Calculated properties

| Compound | Symmetry | Functional | Mean atomic volume at T = 300 K from a machine-learned force field with lattice vibrations [Å^3/atom] |
|---|---|---|---|
| TaMoB2 | Amm2 | a learned potential, at 300 K with vibrations, on a structure that the potential relaxed and DFT didn't | 10.77 |